Computed values

(101)-oriented PdAgSn<sub>4</sub> surface (space group P4/mmm, No. 123), 11.4 Å film | DFT-HSE06 | workfunction 4.21 eV
Au<sub>3</sub>Cu (space group Pm-3m, No. 221), Al incorporated on the Cu sublattice, 1 in 8 | DFT-r2SCAN | unit cell dimension a 4.017 angstrom | average distance from the impurity site to the 12 nearest atoms 2.844 angstrom | per-atom volume change ΔV/V<sub>0</sub> 0.418 %
(001)-oriented Sr<sub>2</sub>Sn surface (space group Pnma, No. 62), 5.0 Å film | HSEsol | ionization energy 2.02 eV
Cu2Si (space group P-62m) | DFT-HSE06 | density of states within about 0.4 eV of the Fermi energy 0.198 states/eV per atom
CrPtNi<sub>3</sub> (space group C2/m, No. 12) | DFT-HSE06 (remark: doubtful: it includes the strain energy of another functional's geometry) | formation energy from the elements 0.33 eV atom⁻¹
(11-20)-oriented Co<sub>3</sub>NiAl<sub>3</sub> surface (space group R3m, No. 160), 5.3 Å film | DFT-PBEsol | density of states within about 0.2 eV of the Fermi energy 1.199 states/eV per atom | electron spin polarization in an energy window around E<sub>F</sub> -59.45 % | maximum local spin moment 1.581 μ_B
(001)-oriented AuSn<sub>2</sub> surface (space group C2/c, No. 15), 6.4 Å film | DFT-HSE06 | computed band gap 0.00 eV; vs experimental value: bulk AuSn2 (Pbca): band gap 0 eV (a metal, no gap)
ZrV<sub>2</sub>SnSe<sub>8</sub> (space group C2, No. 5), atomically thin sheet, 1 layer | rVV10 | formation energy from the elements -0.55 eV atom⁻¹
TlSnCl<sub>3</sub> (space group P-1, No. 2), Bi incorporated on the Sn sublattice, 1 in 6 | PBEsol+SOC (remark: doubtful: the moment doesn't fit the electron count, so bands are partly filled on this k-mesh) | net spin magnetization integrated over the cell 0.719 μ_B | maximum local spin moment 0.273 μ_B | magnitude of the largest atomic orbital magnetic moment 0.036 μ_B
Ti<sub>6</sub>O (space group P-31c, No. 163) | HSE03 | density of states within about 0.4 eV of the Fermi energy 0.532 states/eV per atom
(110)-oriented YbAu<sub>2</sub> surface (space group I4/mmm, No. 139), 5.2 Å film | DFT-HSE06 (remark: doubtful: it includes the strain energy of another functional's geometry) | γ<sub>surf</sub> 0.54 J m⁻²
La4PS3 (space group I4/mmm) | DFT-HSE06 | computed band gap 0.00 eV